Calculated properties

[DFT-r2SCAN] B2CS in I-42d, at 600 K: κL = 54 W/mK, isotopically pure lattice thermal conductivity = 58 W/mK, phonon thermal conductivity κph in grains of size 100 nm = 34 W/mK, lattice thermal diffusivity αL = 14 mm²/s, constant-volume volumetric heat capacity ρc_v = 3.83 MJ/(m³ K), heat-capacity-weighted anharmonic phonon linewidth as a percentage of frequency = 0.40
[r²SCAN+SOC] Ba2InAlO5 in P63/mmc, electrons: Seebeck coefficient S at T = 900 K and doping concentration 1e+18 cm⁻³ = -542 μV K⁻¹, Seebeck coefficient S at T = 900 K and doping concentration 1e+19 cm⁻³ = -345 μV K⁻¹, Seebeck coefficient S at T = 900 K and doping concentration 1e+20 cm⁻³ = -159 μV K⁻¹, Seebeck coefficient S at T = 900 K and doping concentration 1e+21 cm⁻³ = -23 μV K⁻¹
[r²SCAN+U] CCoO3 in Pnma, at 300 K: 50% quantile of the κL-weighted phonon frequency distribution for a 100 nm grain size = 103 cm^-1, 90% quantile of the κL-weighted phonon frequency distribution for a 100 nm grain size = 224 cm^-1
[DFT-r2SCAN] C6Mn20W3 in R-3m: Mn–C nearest-neighbor distance = 2.01 Å, W–Mn nearest-neighbor distance = 2.48 Å
[r²SCAN+SOC] alpha-AgGaO2 in R-3m, free holes (remark: The undoped crystal's own electrons and holes change the coefficient by 10 μV/K or more up to 10¹⁸ per cm³ at 900 K, and the second set's often at heavier doping and lower temperature too. Those values hang on the gap, and on giving electrons and holes the same relaxation time. r2SCAN usually makes a gap too narrow. HSE06 gives these bands a gap of 2.01 eV): Seebeck coefficient S at room temperature and doping concentration 1e+18 cm⁻³ = 696 μV K⁻¹, Seebeck coefficient S at room temperature and doping concentration 1e+19 cm⁻³ = 498 μV K⁻¹, Seebeck coefficient S at room temperature and doping concentration 1e+20 cm⁻³ = 302 μV K⁻¹, Seebeck coefficient S at room temperature and doping concentration 1e+21 cm⁻³ = 130 μV K⁻¹
[DFT-r2SCAN] Co3FeSe4 in Cm (remark: has imaginary modes; without LO-TO splitting): ω_max(Γ) = 276 cm^-1
[DFT-r2SCAN] In3O7V in Cmcm: cell volume per atom = 12.0 Å³ per atom
[DFT-r2SCAN] Ba2CrN3 in P-1: Cr–N nearest-neighbor distance = 1.70 Å, Ba–N nearest-neighbor distance = 2.77 Å
[DFT-r2SCAN] Al9Ir2 in P21/c, at 300 K (remark: metallic, and in good metals electrons carry most of the heat; the lattice part leaves out scattering by electrons, so may be too high): a-axis lattice thermal conductivity = 2.3 W/mK, κ_lat (b axis) = 2.0 W/mK, c-axis phonon thermal conductivity kph = 2.2 W/mK
[HSE06+SOC] O8SiSn6 in F-43m, electron transport: Seebeck coefficient S at T = 900 K and doping concentration 1e+18 cm⁻³ = -657 μV K⁻¹, Seebeck coefficient S at T = 900 K and doping concentration 1e+19 cm⁻³ = -459 μV K⁻¹, Seebeck coefficient S at T = 900 K and doping concentration 1e+20 cm⁻³ = -264 μV K⁻¹, Seebeck coefficient S at T = 900 K and doping concentration 1e+21 cm⁻³ = -89 μV K⁻¹
[r²SCAN+rVV10] BaLa2MnSe5 in I4/mcm: Ba RMS displacement per axis at 0 K = 0.045 Å, La RMS displacement per axis at 0 K = 0.038 Å, Mn RMS displacement per axis at 0 K = 0.047 Å, Se RMS displacement per axis at 0 K = 0.047 Å
[r²SCAN+rVV10] AgF2 in Pbcn: RMS atomic displacement (Ag, a axis, 298 K) = 0.114 Å, rms displacement of Ag along the b axis at 298 K = 0.110 Å, u_rms of Ag along c at 298 K = 0.086 Å, RMS atomic displacement (F, a axis, 298 K) = 0.139 Å, rms displacement of F along the b axis at 298 K = 0.133 Å, u_rms of F along c at 298 K = 0.115 Å
[DFT-r2SCAN] GaNOZn in Pca21 (remark: signs depend on the cell's orientation): piezoelectric modulus d15 = -5.5 pC/N, piezoelectric modulus d24 = -6.6 pC/N, piezoelectric modulus d31 = -2.4 pC/N, piezoelectric modulus d32 = -2.8 pC/N, piezoelectric modulus d33 = 4.7 pC/N
[DFT-r2SCAN] K2Mn3S4 in P2/c: averaged K self-IFC = 22 N/m, averaged Mn self-IFC = 125 N/m, averaged S self-IFC = 108 N/m
[DFT-r2SCAN] AuBrF6 in P21 (remark: signs depend on the cell's orientation): d22 coefficient for second-harmonic generation = -3.02 pm/V, d16 coefficient for second-harmonic generation = -2.04 pm/V, d23 coefficient for second-harmonic generation = -1.72 pm/V, d14 coefficient for second-harmonic generation = 1.23 pm/V
[r²SCAN+rVV10] CrPSe3S in C2/m, at 600 K: κL = 2.5 W/mK, isotopically pure lattice thermal conductivity = 2.5 W/mK, phonon thermal conductivity κph in grains of size 100 nm = 1.7 W/mK, lattice thermal diffusivity αL = 1.4 mm²/s, constant-volume volumetric heat capacity ρc_v = 1.79 MJ/(m³ K), heat-capacity-weighted anharmonic phonon linewidth as a percentage of frequency = 1.9